Formula & Space group & System & Method & Calculated band gap [eV] \\
\hline
Ba$_{3}$Sn$_{2}$ & R-3 & - & r2SCAN+rVV10 & 0.00 \\
SrThV2O8 & I-4m2 & - & HSE06 & 4.57 \\
CsTeSe$_{3}$ & P2$_{1}$/c & - & G0W0 with spin-orbit coupling & 1.50 \\
Al$_{2}$Ge$_{2}$O$_{7}$ & P2$_{1}$/c & - & DD-r2SCANH with spin-orbit coupling & 7.40 \\
Sr$_{2}$MgP$_{2}$ & Cmc2$_{1}$ & - & evGW0 & 2.52 \\
HgCd$_{2}$O$_{3}$ & C2/m & - & HSE06 & 1.39 \\
lithium metathiogermanate (Li$_{2}$GeS$_{3}$) & Cmc2$_{1}$ & - & DD-RSH-CAM with spin-orbit coupling & 4.47 \\
Pb$_{3}$Ti$_{2}$O$_{7}$ & Cmc2$_{1}$ & - & HSE06 & 3.45 \\
Ta4CoGe & I422 & no spin & r2SCAN & 0.00 \\
HgB$_{2}$C$_{8}$N$_{8}$ & P-3m1 & - & HSE06+D3 & 6.49 \\
YAg3Cl6 & R-3 & - & HSE06 & 4.42 \\
orthorhombic Sr2Si & Pnma & - & HSE06 & 0.82 \\